Simulation summary

Compound; Symmetry; Method; Au 5d electron count per atom (filled states); Barycentre of the filled part of the Au 5d band referenced to the Fermi energy [eV]; Sn 5s electron count per atom (filled states); Barycentre of the filled part of the Sn 5s band referenced to the Fermi energy [eV]; Sn 5p electron count per atom (filled states); Barycentre of the filled part of the Sn 5p band referenced to the Fermi energy [eV]
AuSnP2; C2/m; r2SCAN; 9.5; -5.39; 1.7; -6.92; 2.4; -3.84